crystal	symmetry	case	method	remark	result
monoclinic CaRu2S4O2	C2	-	r2SCAN meta-GGA	-	computed energy gap 0.00 eV
NdIrInAlGa3	Fmmm	-	SevenNet-l3i5 (machine-learned potential)	not the ground state	polycrystalline shear modulus in the Voigt-Reuss-Hill approximation 30.45 GPa; Hill-averaged Young's modulus 81.89 GPa; maximum phonon frequency at Γ (simulation cell) 290.2 cm⁻¹; mixing energy relative to NdIrInGa4 and NdIrInAl4 in the P4/mmm structure -2.542 meV per atom; Poisson's ratio (Voigt–Reuss–Hill average) 0.345; longitudinal sound velocity vl (polycrystalline) 3.974 km s⁻¹
barium copper sulfide fluoride	-	slab model of the (100) surface, thickness ≈ 8 Å, H substituted for the outermost F	N12-SX	-	CBM depth below vacuum 1.42 eV
B20 nickel monosilicide	P2_13	Cr(Si) defect, substitution level 1/16	r2SCAN+rVV10	-	DOS near EF (about ±0.4 eV) 0.319 states/eV per atom; spin polarization around the Fermi energy -0.91 %; net μ_spin per cell 4.25 μB; largest local spin magnetic moment μ_spin 3.319 μB